Relaxed structures from a DFT study of Nb on Pt's site at the 1/2⟨110⟩ edge dislocation in Pt (Fm-3m)

They can include metastable forms and reference structures, such as a clean host or a free molecule. Learned potentials proposed many of the starting structures, and made any amorphous part.

The defect in the dipole's cell (NbPt743), relaxed in PBEsol with the first 500 atoms held:
744
Lattice="43.3988 0 0 0.072 27.0599 2.4003 0 0 9.6012" pbc="T T T"
Pt 17.412 1.173 0.75
Pt 14.518 1.335 0.722
Pt 5.726 1.518 0.681
Pt 11.602 1.488 0.688
Pt 8.665 1.58 0.66
Pt 23.445 7.534 0.747
Pt 20.682 7.667 0.737
Pt 17.937 7.819 0.743
Pt 26.065 0.703 0.82
Pt 23.182 0.847 0.796
Pt 20.296 1.009 0.775
Pt 15.229 7.973 0.779
Pt 12.57 8.113 0.848
Pt 9.952 8.165 0.94
Pt 7.347 8.165 0.953
Pt 13.181 3.594 1.448
Pt 7.147 3.736 1.368
Pt 10.206 3.72 1.379
Pt 18.976 3.287 1.53
Pt 16.093 3.446 1.497
Pt 27.671 16.542 1.508
Pt 30.36 16.528 1.5
Pt 24.975 16.621 1.536
Pt 24.699 2.99 1.579
Pt 21.845 3.13 1.555
Pt 24.885 9.754 1.558
Pt 22.155 9.873 1.556
Pt 19.439 10.027 1.564
Pt 16.738 10.197 1.588
Pt 14.047 10.358 1.616
Pt 5.969 10.489 1.647
Pt 11.354 10.469 1.641
Pt 22.284 16.768 1.561
Pt 19.589 16.937 1.589
Pt 0.471 17.15 1.611
Pt 16.879 17.1 1.604
Pt 14.154 17.236 1.605
Pt 3.203 17.269 1.608
Pt 5.941 17.346 1.603
Pt 11.42 17.329 1.602
Pt 8.681 17.368 1.6
Pt 8.66 10.507 1.666
Pt 8.688 5.866 1.974
Pt 5.533 5.843 2.118
Pt 11.842 5.82 2.151
Pt 29.035 18.881 2.199
Pt 31.641 18.859 2.244
Pt 20.533 5.422 2.327
Pt 17.694 5.571 2.301
Pt 14.817 5.712 2.26
Pt 26.425 18.882 2.275
Pt 34.267 18.932 2.333
Pt 4.418 26.31 2.348
Pt 26.166 5.177 2.37
Pt 23.356 5.284 2.35
Pt 26.279 11.996 2.363
Pt 23.561 12.097 2.366
Pt 20.851 12.245 2.371
Pt 18.147 12.415 2.383
Pt 15.444 12.582 2.395
Pt 4.597 12.744 2.408
Pt 12.735 12.714 2.404
Pt 7.311 12.796 2.412
Pt 10.022 12.786 2.411
Pt 23.786 18.999 2.358
Pt 21.097 19.15 2.407
Pt 36.938 19.067 2.395
Pt 39.657 19.212 2.425
Pt 18.365 19.305 2.425
Pt 15.608 19.448 2.42
Pt 42.407 19.356 2.429
Pt 1.774 19.486 2.419
Pt 4.543 19.587 2.405
Pt 7.31 19.64 2.396
Pt 10.076 19.632 2.397
Pt 12.842 19.562 2.407
Pt 21.693 25.793 2.423
Pt 18.806 25.957 2.397
Pt 15.921 26.121 2.374
Pt 1.537 26.17 2.368
Pt 13.036 26.275 2.353
Pt 27.52 25.495 2.49
Pt 30.463 25.463 2.499
Pt 24.595 25.633 2.452
Pt 15.967 1.255 3.136
Pt 13.063 1.415 3.107
Pt 4.264 1.453 3.1
Pt 10.136 1.548 3.07
Pt 7.193 1.566 3.065
Pt 22.062 7.597 3.141
Pt 19.306 7.742 3.137
Pt 27.502 0.648 3.232
Pt 24.624 0.771 3.207
Pt 21.739 0.927 3.186
Pt 18.854 1.091 3.163
Pt 24.828 7.48 3.154
Pt 16.577 7.897 3.157
Pt 13.893 8.047 3.209
Pt 24.94 14.33 3.158
Pt 27.652 14.252 3.152
Pt 22.232 14.465 3.167
Pt 19.528 14.634 3.18
Pt 16.824 14.803 3.191
Pt 14.113 14.948 3.196
Pt 3.228 14.984 3.2
Pt 11.395 15.045 3.199
Pt 5.949 15.063 3.201
Pt 8.673 15.086 3.201
Pt 40.861 21.53 3.245
Pt 17.132 21.625 3.233
Pt 0.288 21.669 3.225
Pt 3.105 21.793 3.205
Pt 14.31 21.76 3.21
Pt 5.91 21.883 3.187
Pt 8.705 21.911 3.182
Pt 11.502 21.864 3.191
Pt 6.042 8.174 3.312
Pt 11.258 8.158 3.294
Pt 22.842 21.333 3.297
Pt 35.125 21.267 3.321
Pt 38.017 21.391 3.272
Pt 19.969 21.476 3.258
Pt 8.649 8.152 3.365
Pt 25.804 21.221 3.396
Pt 32.106 21.186 3.464
Pt 28.953 21.169 3.584
Pt 5.642 3.694 3.805
Pt 8.679 3.743 3.753
Pt 11.704 3.664 3.817
Pt 20.412 3.208 3.944
Pt 17.537 3.367 3.915
Pt 14.642 3.522 3.876
Pt 29.017 16.529 3.898
Pt 26.323 16.572 3.923
Pt 23.629 16.688 3.948
Pt 26.121 2.932 3.99
Pt 23.274 3.057 3.967
Pt 26.252 9.711 3.96
Pt 23.519 9.808 3.956
Pt 20.795 9.947 3.958
Pt 18.087 10.111 3.975
Pt 15.392 10.281 4.002
Pt 12.701 10.422 4.028
Pt 4.62 10.455 4.034
Pt 20.938 16.852 3.976
Pt 18.236 17.021 3.999
Pt 1.836 17.214 4.011
Pt 15.518 17.173 4.006
Pt 4.572 17.314 4.006
Pt 12.788 17.289 4.004
Pt 7.311 17.365 4.002
Pt 10.051 17.356 4.001
Pt 39.298 23.667 4.043
Pt 18.685 23.761 4.029
Pt 42.165 23.816 4.018
Pt 15.818 23.917 4.005
Pt 1.624 23.961 3.997
Pt 4.471 24.086 3.977
Pt 12.964 24.055 3.982
Pt 7.304 24.162 3.959
Pt 10.127 24.151 3.961
Pt 7.317 10.505 4.061
Pt 10.005 10.495 4.056
Pt 33.495 23.391 4.131
Pt 24.476 23.452 4.109
Pt 36.415 23.522 4.078
Pt 21.567 23.601 4.061
Pt 27.444 23.321 4.177
Pt 30.5 23.295 4.2
Pt 7.119 5.864 4.41
Pt 10.266 5.852 4.442
Pt 13.348 5.773 4.622
Pt 27.732 18.867 4.629
Pt 30.337 18.872 4.606
Pt 21.946 5.351 4.739
Pt 19.116 5.496 4.715
Pt 16.263 5.643 4.684
Pt 25.111 18.931 4.72
Pt 32.95 18.881 4.692
Pt 11.596 26.341 4.74
Pt 5.856 26.368 4.736
Pt 8.725 26.417 4.723
Pt 24.762 5.225 4.761
Pt 24.919 12.04 4.765
Pt 22.205 12.166 4.768
Pt 19.498 12.329 4.777
Pt 16.796 12.501 4.79
Pt 14.09 12.654 4.8
Pt 5.954 12.777 4.811
Pt 8.666 12.799 4.812
Pt 11.379 12.758 4.808
Pt 35.596 18.997 4.769
Pt 22.448 19.074 4.787
Pt 38.292 19.139 4.814
Pt 19.736 19.228 4.82
Pt 41.029 19.284 4.829
Pt 0.39 19.424 4.825
Pt 16.989 19.379 4.824
Pt 3.159 19.541 4.813
Pt 14.225 19.51 4.814
Pt 5.927 19.62 4.8
Pt 8.693 19.644 4.795
Pt 11.458 19.604 4.801
Pt 23.141 25.712 4.838
Pt 20.248 25.875 4.81
Pt 17.364 26.039 4.785
Pt 2.978 26.243 4.759
Pt 14.478 26.2 4.764
Pt 28.99 25.457 4.902
Pt 26.055 25.558 4.871
Pt 14.518 1.335 5.522
Pt 5.725 1.518 5.482
Pt 11.602 1.488 5.488
Pt 8.665 1.58 5.461
Pt 23.445 7.534 5.547
Pt 20.682 7.667 5.538
Pt 17.937 7.819 5.544
Pt 26.065 0.703 5.62
Pt 23.182 0.847 5.596
Pt 20.296 1.009 5.575
Pt 17.412 1.173 5.55
Pt 15.229 7.973 5.579
Pt 12.57 8.113 5.649
Pt 26.296 14.283 5.555
Pt 23.585 14.391 5.563
Pt 20.88 14.547 5.573
Pt 18.177 14.72 5.586
Pt 15.47 14.881 5.594
Pt 4.588 15.03 5.601
Pt 12.755 15.003 5.598
Pt 7.311 15.082 5.602
Pt 10.034 15.073 5.6
Pt 18.548 21.551 5.645
Pt 42.275 21.6 5.635
Pt 1.698 21.734 5.615
Pt 15.719 21.695 5.622
Pt 4.509 21.844 5.595
Pt 12.904 21.818 5.6
Pt 7.308 21.906 5.583
Pt 10.102 21.896 5.585
Pt 9.952 8.165 5.741
Pt 24.307 21.271 5.732
Pt 36.581 21.326 5.692
Pt 21.398 21.403 5.675
Pt 39.442 21.459 5.657
Pt 7.347 8.165 5.753
Pt 33.644 21.22 5.773
Pt 27.37 21.187 5.902
Pt 30.519 21.169 5.966
Pt 13.181 3.594 6.249
Pt 7.147 3.735 6.168
Pt 10.206 3.72 6.18
Pt 18.976 3.287 6.331
Pt 16.093 3.446 6.298
Pt 27.671 16.542 6.309
Pt 30.36 16.528 6.301
Pt 24.975 16.621 6.336
Pt 24.699 2.99 6.379
Pt 21.845 3.13 6.356
Pt 24.885 9.754 6.358
Pt 22.155 9.873 6.356
Pt 19.439 10.027 6.365
Pt 16.738 10.197 6.388
Pt 14.048 10.358 6.416
Pt 5.969 10.489 6.448
Pt 11.354 10.469 6.441
Pt 22.284 16.768 6.362
Pt 19.589 16.937 6.389
Pt 0.471 17.15 6.412
Pt 16.879 17.1 6.404
Pt 14.154 17.236 6.406
Pt 3.203 17.269 6.409
Pt 5.941 17.346 6.404
Pt 11.42 17.329 6.403
Pt 8.681 17.368 6.401
Pt 20.124 23.681 6.444
Pt 40.733 23.742 6.43
Pt 17.25 23.84 6.417
Pt 0.196 23.89 6.408
Pt 3.049 24.027 6.387
Pt 14.389 23.989 6.393
Pt 5.89 24.133 6.367
Pt 11.543 24.111 6.371
Pt 8.715 24.169 6.358
Pt 8.66 10.507 6.466
Pt 25.95 23.382 6.54
Pt 23.017 23.524 6.483
Pt 34.962 23.455 6.502
Pt 28.966 23.293 6.608
Pt 32.01 23.331 6.566
Pt 8.688 5.866 6.775
Pt 5.533 5.843 6.918
Pt 11.842 5.82 6.951
Pt 29.035 18.881 7
Pt 31.641 18.859 7.044
Pt 20.533 5.422 7.128
Pt 17.694 5.571 7.102
Pt 14.817 5.712 7.061
Pt 26.425 18.882 7.076
Pt 34.267 18.932 7.134
Pt 4.418 26.31 7.148
Pt 7.292 26.408 7.126
Pt 10.159 26.393 7.129
Pt 26.166 5.177 7.171
Pt 23.356 5.284 7.151
Pt 26.279 11.996 7.164
Pt 23.561 12.097 7.166
Pt 20.851 12.245 7.172
Pt 18.147 12.415 7.183
Pt 15.444 12.582 7.196
Pt 4.597 12.744 7.208
Pt 12.735 12.714 7.205
Pt 7.311 12.796 7.213
Pt 10.022 12.786 7.211
Pt 23.786 18.999 7.158
Pt 21.097 19.15 7.208
Pt 36.938 19.067 7.196
Pt 39.657 19.212 7.225
Pt 18.365 19.305 7.225
Pt 15.608 19.448 7.22
Pt 42.407 19.356 7.229
Pt 1.774 19.486 7.22
Pt 4.543 19.587 7.206
Pt 7.31 19.64 7.197
Pt 10.076 19.632 7.197
Pt 12.842 19.562 7.208
Pt 21.693 25.793 7.224
Pt 18.806 25.957 7.197
Pt 15.921 26.121 7.175
Pt 1.537 26.17 7.169
Pt 13.036 26.275 7.153
Pt 27.52 25.495 7.291
Pt 30.463 25.463 7.3
Pt 24.595 25.633 7.253
Pt 15.967 1.255 7.937
Pt 13.063 1.415 7.907
Pt 4.264 1.453 7.901
Pt 10.136 1.548 7.87
Pt 7.193 1.566 7.866
Pt 22.062 7.597 7.942
Pt 19.306 7.742 7.938
Pt 27.502 0.648 8.032
Pt 24.624 0.771 8.008
Pt 21.739 0.927 7.986
Pt 18.854 1.091 7.963
Pt 24.828 7.48 7.954
Pt 16.577 7.897 7.957
Pt 13.893 8.047 8.01
Pt 24.94 14.33 7.959
Pt 27.653 14.252 7.952
Pt 22.232 14.465 7.968
Pt 19.528 14.634 7.98
Pt 16.824 14.803 7.991
Pt 14.113 14.948 7.997
Pt 3.228 14.984 8.001
Pt 11.395 15.045 7.999
Pt 5.949 15.063 8.002
Pt 8.673 15.086 8.002
Pt 40.861 21.53 8.046
Pt 17.132 21.625 8.033
Pt 0.288 21.669 8.025
Pt 3.105 21.793 8.005
Pt 14.31 21.76 8.011
Pt 5.91 21.883 7.988
Pt 8.705 21.911 7.982
Pt 11.502 21.864 7.991
Pt 6.042 8.174 8.112
Pt 11.258 8.158 8.095
Pt 22.842 21.333 8.097
Pt 35.125 21.267 8.121
Pt 38.017 21.391 8.072
Pt 19.969 21.476 8.059
Pt 8.649 8.152 8.166
Pt 25.804 21.221 8.197
Pt 32.107 21.186 8.264
Pt 28.953 21.169 8.384
Pt 5.642 3.694 8.605
Pt 8.679 3.743 8.554
Pt 11.704 3.664 8.617
Pt 20.412 3.208 8.744
Pt 17.537 3.367 8.716
Pt 14.642 3.523 8.676
Pt 29.017 16.528 8.698
Pt 26.323 16.572 8.724
Pt 23.629 16.688 8.749
Pt 26.121 2.932 8.791
Pt 23.274 3.057 8.768
Pt 26.252 9.711 8.76
Pt 23.519 9.808 8.757
Pt 20.795 9.947 8.759
Pt 18.087 10.111 8.775
Pt 15.392 10.281 8.803
Pt 12.701 10.422 8.828
Pt 4.62 10.455 8.834
Pt 20.938 16.852 8.777
Pt 18.236 17.021 8.799
Pt 1.836 17.214 8.811
Pt 15.518 17.173 8.807
Pt 4.572 17.314 8.806
Pt 12.788 17.289 8.805
Pt 7.311 17.365 8.802
Pt 10.051 17.356 8.802
Pt 39.298 23.667 8.844
Pt 18.685 23.761 8.83
Pt 42.165 23.816 8.819
Pt 15.818 23.917 8.805
Pt 1.624 23.961 8.798
Pt 4.471 24.086 8.777
Pt 12.964 24.055 8.782
Pt 7.304 24.162 8.76
Pt 10.127 24.151 8.762
Pt 7.317 10.505 8.862
Pt 10.005 10.495 8.857
Pt 33.495 23.391 8.932
Pt 24.476 23.452 8.909
Pt 36.415 23.522 8.879
Pt 21.567 23.601 8.862
Pt 27.444 23.321 8.977
Pt 30.5 23.295 9.001
Pt 7.119 5.864 9.211
Pt 10.266 5.852 9.242
Pt 13.348 5.773 9.423
Pt 27.732 18.867 9.429
Pt 30.337 18.872 9.406
Pt 21.946 5.351 9.539
Pt 19.116 5.496 9.516
Pt 16.263 5.643 9.485
Pt 25.111 18.931 9.521
Pt 32.95 18.881 9.492
Pt 11.596 26.341 9.541
Pt 5.856 26.368 9.536
Pt 8.725 26.417 9.523
Pt 24.762 5.225 9.562
Pt 24.919 12.04 9.565
Pt 22.205 12.166 9.569
Pt 19.498 12.329 9.577
Pt 16.796 12.501 9.59
Pt 14.09 12.654 9.601
Pt 5.954 12.777 9.611
Pt 8.666 12.799 9.613
Pt 11.379 12.758 9.609
Pt 35.596 18.997 9.569
Pt 22.448 19.074 9.588
Pt 38.292 19.139 9.614
Pt 19.736 19.228 9.62
Pt 41.029 19.284 9.63
Pt 0.39 19.424 9.626
Pt 16.989 19.379 9.625
Pt 3.159 19.541 9.613
Pt 14.225 19.51 9.614
Pt 5.927 19.62 9.6
Pt 8.693 19.644 9.596
Pt 11.458 19.604 9.602
Pt 23.141 25.712 9.638
Pt 20.248 25.875 9.61
Pt 17.364 26.039 9.586
Pt 2.978 26.243 9.559
Pt 14.478 26.2 9.565
Pt 28.99 25.457 9.702
Pt 26.055 25.558 9.671
Pt 26.296 14.283 10.355
Pt 23.585 14.391 10.363
Pt 20.88 14.547 10.374
Pt 18.177 14.72 10.386
Pt 15.47 14.881 10.395
Pt 4.588 15.03 10.401
Pt 12.755 15.003 10.398
Pt 7.311 15.082 10.402
Pt 10.034 15.073 10.401
Pt 18.548 21.551 10.445
Pt 42.275 21.6 10.436
Pt 1.698 21.734 10.415
Pt 15.719 21.695 10.422
Pt 4.509 21.844 10.396
Pt 12.904 21.818 10.4
Pt 7.308 21.906 10.383
Pt 10.102 21.896 10.385
Pt 24.307 21.271 10.533
Pt 36.581 21.326 10.492
Pt 21.398 21.403 10.475
Pt 39.443 21.459 10.458
Pt 33.644 21.22 10.573
Pt 27.37 21.187 10.703
Pt 30.519 21.169 10.766
Pt 20.124 23.681 11.244
Pt 40.733 23.742 11.23
Pt 17.25 23.84 11.217
Pt 0.196 23.89 11.208
Pt 3.049 24.027 11.188
Pt 14.389 23.989 11.194
Pt 5.89 24.133 11.167
Pt 11.543 24.111 11.171
Pt 8.715 24.169 11.158
Pt 25.95 23.382 11.341
Pt 23.017 23.524 11.283
Pt 34.962 23.455 11.303
Pt 28.966 23.293 11.408
Pt 32.01 23.331 11.366
Pt 7.292 26.408 11.927
Pt 10.159 26.393 11.93
Pt 43.318 1.232 0.739
Pt 2.808 1.382 0.715
Pt 37.281 7.602 0.738
Pt 40.056 7.74 0.734
Pt 42.781 7.884 0.746
Pt 28.937 0.62 0.838
Pt 31.803 0.658 0.825
Pt 34.682 0.779 0.808
Pt 37.562 0.915 0.802
Pt 40.439 1.078 0.77
Pt 26.212 7.436 0.76
Pt 28.981 7.391 0.766
Pt 31.744 7.41 0.763
Pt 34.496 7.487 0.75
Pt 2.081 8.025 0.788
Pt 4.733 8.146 0.863
Pt 4.158 3.632 1.438
Pt 38.897 3.203 1.548
Pt 41.759 3.355 1.527
Pt 1.239 3.502 1.491
Pt 33.056 16.572 1.527
Pt 27.539 2.889 1.6
Pt 30.366 2.872 1.605
Pt 33.194 2.941 1.59
Pt 36.037 3.061 1.567
Pt 27.621 9.681 1.56
Pt 30.361 9.666 1.56
Pt 33.098 9.714 1.553
Pt 35.834 9.807 1.559
Pt 38.566 9.94 1.561
Pt 41.281 10.097 1.562
Pt 0.581 10.256 1.591
Pt 3.273 10.401 1.621
Pt 35.75 16.691 1.551
Pt 38.444 16.845 1.581
Pt 41.15 17.002 1.604
Pt 2.526 5.758 2.249
Pt 37.377 5.351 2.325
Pt 40.192 5.499 2.328
Pt 43.034 5.636 2.301
Pt 28.966 5.126 2.381
Pt 31.765 5.152 2.381
Pt 34.57 5.24 2.366
Pt 29.002 11.948 2.361
Pt 31.725 11.966 2.36
Pt 34.446 12.045 2.358
Pt 37.162 12.172 2.354
Pt 39.871 12.318 2.37
Pt 42.576 12.479 2.385
Pt 1.884 12.631 2.399
Pt 36.298 25.713 2.438
Pt 39.183 25.864 2.413
Pt 42.058 26.017 2.388
Pt 33.393 25.569 2.466
Pt 1.363 1.308 3.129
Pt 30.366 0.623 3.237
Pt 33.231 0.702 3.213
Pt 36.12 0.85 3.201
Pt 39.004 1.001 3.183
Pt 41.889 1.145 3.15
Pt 27.592 7.406 3.162
Pt 30.357 7.393 3.17
Pt 33.127 7.446 3.174
Pt 35.91 7.541 3.169
Pt 38.649 7.666 3.16
Pt 41.415 7.814 3.152
Pt 0.741 7.956 3.165
Pt 3.416 8.091 3.22
Pt 30.364 14.235 3.152
Pt 33.078 14.285 3.154
Pt 35.79 14.39 3.158
Pt 38.495 14.537 3.172
Pt 41.2 14.701 3.188
Pt 0.511 14.857 3.198
Pt 40.336 3.268 3.932
Pt 43.196 3.429 3.909
Pt 2.693 3.57 3.866
Pt 34.458 9.764 3.949
Pt 31.707 16.541 3.914
Pt 34.404 16.621 3.939
Pt 28.952 2.868 4.005
Pt 31.778 2.897 3.998
Pt 34.608 2.988 3.973
Pt 37.466 3.137 3.955
Pt 28.987 9.666 3.962
Pt 31.724 9.686 3.96
Pt 37.2 9.848 3.966
Pt 39.931 10.024 3.953
Pt 42.636 10.18 3.978
Pt 1.929 10.333 4.009
Pt 37.096 16.761 3.966
Pt 39.794 16.921 3.994
Pt 42.508 17.078 4.009
Pt 4.009 5.807 4.601
Pt 38.767 5.443 4.741
Pt 41.608 5.566 4.717
Pt 1.077 5.699 4.677
Pt 27.563 5.14 4.776
Pt 30.359 5.128 4.781
Pt 33.169 5.188 4.775
Pt 35.989 5.315 4.758
Pt 27.639 11.966 4.763
Pt 30.361 11.951 4.762
Pt 33.083 12.002 4.762
Pt 35.804 12.086 4.76
Pt 38.516 12.225 4.767
Pt 41.224 12.4 4.78
Pt 0.531 12.559 4.794
Pt 3.24 12.695 4.804
Pt 37.743 25.787 4.83
Pt 40.621 25.939 4.8
Pt 0.101 26.092 4.776
Pt 31.927 25.504 4.884
Pt 34.85 25.639 4.851
Pt 43.316 1.231 5.542
Pt 2.808 1.382 5.516
Nb 37.282 7.608 5.541
Pt 40.017 7.736 5.535
Pt 42.8 7.884 5.546
Pt 28.937 0.62 5.64
Pt 31.805 0.658 5.628
Pt 34.682 0.781 5.606
Pt 37.562 0.932 5.59
Pt 40.439 1.079 5.568
Pt 26.206 7.436 5.56
Pt 28.958 7.391 5.567
Pt 31.726 7.41 5.564
Pt 34.542 7.488 5.552
Pt 2.1 8.023 5.589
Pt 29.008 14.236 5.551
Pt 31.72 14.255 5.554
Pt 34.434 14.329 5.557
Pt 37.143 14.452 5.565
Pt 39.848 14.619 5.582
Pt 42.555 14.783 5.594
Pt 1.868 14.926 5.6
Pt 4.738 8.146 5.665
Pt 4.159 3.632 6.238
Pt 38.894 3.211 6.349
Pt 41.762 3.352 6.323
Pt 1.243 3.501 6.29
Pt 35.846 9.786 6.346
Pt 38.554 9.916 6.347
Pt 33.056 16.575 6.326
Pt 35.75 16.685 6.35
Pt 27.538 2.889 6.4
Pt 30.363 2.87 6.404
Pt 33.194 2.939 6.387
Pt 36.042 3.071 6.367
Pt 27.618 9.684 6.363
Pt 30.357 9.668 6.361
Pt 33.103 9.716 6.352
Pt 41.275 10.098 6.361
Pt 0.582 10.258 6.393
Pt 3.275 10.403 6.423
Pt 38.444 16.841 6.379
Pt 41.149 17.004 6.403
Pt 37.859 23.595 6.46
Pt 37.378 5.377 7.123
Pt 40.211 5.486 7.126
Pt 43.047 5.631 7.095
Pt 2.533 5.756 7.051
Pt 28.961 5.125 7.181
Pt 31.755 5.146 7.176
Pt 34.556 5.228 7.164
Pt 29.001 11.949 7.163
Pt 31.724 11.97 7.162
Pt 34.439 12.053 7.166
Pt 37.162 12.15 7.162
Pt 39.875 12.324 7.176
Pt 42.577 12.483 7.187
Pt 1.884 12.632 7.2
Pt 36.299 25.715 7.241
Pt 39.183 25.865 7.216
Pt 42.059 26.016 7.19
Pt 33.393 25.567 7.268
Pt 1.359 1.308 7.929
Pt 33.127 7.44 7.941
Pt 35.91 7.541 7.921
Pt 38.652 7.666 7.912
Pt 41.418 7.808 7.922
Pt 30.37 0.624 8.038
Pt 33.245 0.714 8.017
Pt 36.124 0.854 8
Pt 38.999 1.004 7.983
Pt 41.875 1.155 7.956
Pt 27.592 7.406 7.967
Pt 30.357 7.392 7.963
Pt 0.741 7.955 7.961
Pt 3.416 8.091 8.025
Pt 30.362 14.237 7.953
Pt 33.072 14.298 7.959
Pt 35.789 14.39 7.957
Pt 38.498 14.54 7.97
Pt 41.206 14.713 7.991
Pt 0.513 14.859 7.999
Pt 40.326 3.278 8.741
Pt 43.194 3.43 8.711
Pt 2.693 3.569 8.668
Pt 34.473 9.755 8.75
Pt 31.706 16.545 8.715
Pt 34.405 16.626 8.739
Pt 28.953 2.868 8.806
Pt 31.779 2.898 8.799
Pt 34.616 2.998 8.781
Pt 37.467 3.123 8.772
Pt 28.992 9.665 8.762
Pt 31.734 9.681 8.755
Pt 37.202 9.877 8.765
Pt 39.92 10.013 8.754
Pt 42.627 10.175 8.774
Pt 1.925 10.333 8.808
Pt 37.096 16.765 8.763
Pt 39.794 16.926 8.795
Pt 42.509 17.081 8.811
Pt 4.006 5.806 9.405
Pt 35.968 5.298 9.54
Pt 38.789 5.428 9.522
Pt 41.618 5.566 9.515
Pt 1.074 5.699 9.479
Pt 27.567 5.142 9.579
Pt 30.363 5.128 9.582
Pt 33.159 5.187 9.572
Pt 30.364 11.948 9.562
Pt 27.64 11.964 9.563
Pt 33.085 11.999 9.56
Pt 35.804 12.102 9.561
Pt 38.518 12.241 9.566
Pt 41.224 12.4 9.578
Pt 0.53 12.558 9.594
Pt 3.24 12.694 9.605
Pt 37.743 25.791 9.627
Pt 40.62 25.942 9.601
Pt 0.097 26.094 9.579
Pt 31.931 25.507 9.686
Pt 34.85 25.642 9.652
Pt 29.008 14.235 10.352
Pt 31.719 14.253 10.355
Pt 34.435 14.334 10.356
Pt 37.144 14.475 10.358
Pt 39.849 14.623 10.38
Pt 42.556 14.782 10.396
Pt 1.869 14.926 10.401
Pt 37.859 23.594 11.26
